Computed values

* Σ3 (111)/[11̄0] STGB in RuAl crystallising in the CsCl type, pulled along its normal at 0 K with the lateral lattice held, 28-site bicrystal 4.2 Å across at its narrowest with boundaries 12 Å apart: r²SCAN (remark: not checked against measurements; the perfect crystal has a lower magnetic state at its highest stress) change in the ideal tensile strength from the perfect crystal's (that being pulled the same way in its smallest cell) -14.1 %